DFT results

bare (0001) face of ruthenium, reaction RuO4 → RuO3* + O* at a full inhibitor layer of (dimethylamino)trimethylsilane (bound by SiMe3(NMe2) → SiC5H14N* + ½ H2; 1.9 per nm²), less one molecule per cell,, supercell area of 1.57 nm²; r²SCAN+rVV10 (remark: an unconfirmed saddle); shorter forming-or-breaking Ru-O distance at the TS: 2.04 angstrom; transition-state Ru-O distance of the reacting pairs, longer of the two: 2.33 angstrom
alpha-quartz silicon(IV) oxide (P3$_2$21), fluorine at an interstitial site paired with substitutional fluorine on the oxygen site (F$_{i}$–F$_{O}$), charge 0, atom: F with 1 Si at 1.59 Å, part of the defect, the lower in binding energy of 2 such; r2SCAN; QTAIM atomic charge of F in the ground state: -0.87 e
amorphous InGaZnO$_4$ cooled from the melt at 3 K/ps, Ga atom (with a share of the trapped electrons; neighbours O at 1.88 and 1.88 Å; nearest metal Zn at 2.49 Å; 1.68 Å from the defect) at an O vacancy (charge 0; the missing O was bonded to 1 In, 1 Ga and 2 Zn; nearest metals Ga at 1.7 Å, Zn at 1.7 Å, In at 2.6 Å, Zn at 2.8 Å and Ga at 3.7 Å); r2SCAN (remark: not checked against measurements; a learned potential made the glass; with the core hole its sign may differ); initial-state Ga 1s core-level binding energy shift relative to the Ga average in the defect-free film: 0.43 eV; initial-state ΔBE(Ga 1s) vs. the same atom without the defect: -0.22 eV
Si(100)-(2×1), with one OH and one H on each dimer, and every OH on the same side of the row, band of the symmetric C-H stretch of CH3 bonded to Si (3 modes per cell) at the reacting site after the step O-H* + SiMe3(NMe2) → O-SiMe3* + HNMe2, 1.2 nm² cell; r²SCAN+rVV10 (remark: the product may have lower forms); lowest harmonic frequency in the band: 3008 cm-1; ν̃_harm of the band's highest-wavenumber component: 3015 cm-1
ZnEt2 adsorbed on hydroxylated monoclinic HfO2(-111), with 2.3 terminal OH, 2.3 bridging OH and 2.3 H2O per nm², coverage 0.76 per nm², intact; r²SCAN+rVV10 (remark: not checked against measurements); adsorption energy, defined as E(adsorbate/surface) − E(surface) − E(free adsorbate): -1.06 eV
Nb at a Σ = 13 (431)[$\bar{1}$11] symmetric tilt GB in body-centred cubic Mo, replacing molybdenum 2.9 Å from the grain-boundary plane, one solute atom for every 1.01 nm²; r2SCAN (remark: this method missed its lab check); solute segregation energy, referenced to a substitutional site in bulk Mo (negative values favour segregation): 0.09 eV
Ta(N(CH3)2)N adsorbed on N-terminated ε-TaN(10-11); RPBE//rev-vdW-DF2 (remark: the same calculation in rev-vdW-DF2 missed its lab check); formation energy referenced to solid Ta and gas-phase CH$_4$, NH$_3$ and H$_2$: 0.76 eV
Ni–Pt pair (neutral atoms, isolated), head-on impact, CM-frame energies, lowest electronic state obtained; scalar-relativistic CCSD(T) (remark: not checked against measurements; lacks spin-orbit coupling, which matters here); apsis of the collision at 30 eV: 1.333 angstrom; apsis of the collision at 100 eV: 1.089 angstrom